With DFT-r2SCAN, we obtain for a neutral Ta vacancy (next to 4 Ir, 4 Rh and 4 Ta) in Ta$_{3}$IrRh$_{2}$ [P4/mmm] (24-atom cell, from the pure elements) an energy of formation of 2.41 eV.
Calculations on a neutral In-on-As antisite (site 1 of 4) in InGa$_{6}$As$_{7}$ [I$\bar{4}$m2] (28-atom cell, from the pure elements) with PET-OMat-S+D3(BJ) (machine-learned potential) yield an energy of formation of 2.21 eV.